a free-standing (111) film of 6 cation layers cut from monoclinic (P21/c) Hf0.5Zr0.5O2, Hf and Zr in alternate planes, bare, doped with 2 Gd for Hf and 1 O vacancy per 49 Å² cell, dopants in the second cation layer
functional: r2SCAN+rVV10
remark: not checked against measurements
mean effective coordination number of Gd: 6.7
mean bond length of Gd: 2.326 Å
mean Bader charge of Gd: 2.13 e
shortest distance from Gd to Gd: 3.57 Å
shortest distance from Gd to O vacancy: 3.54 Å
mean change in the bond vectors far from the dopants: 0.05 Å